Crystal, System, Functional, Remark, ¹⁷O quadrupole coupling constant (C_Q) [MHz], η (EFG)
amorphous InGaZnO4 of low density (5.24 g/cm³), "O atom (neighbours Zn at 1.93 Å (which has 3 O), In at 2.11 Å (5 O), In at 2.14 Å (5 O); 3.42 Å from the defect) at an O vacancy (charge +2; the missing O was bonded to 2 Ga and 1 Zn; nearest metals Ga at 2.2 Å, Zn at 2.3 Å, Ga at 2.6 Å, Zn at 3.0 Å and Ga at 3.3 Å)", LAK on r2SCAN geometries, such values missed their lab check; a learned potential made the glass; the structure isn't a minimum in HSE06; includes a lasting rearrangement of the glass, 4.77, 0.25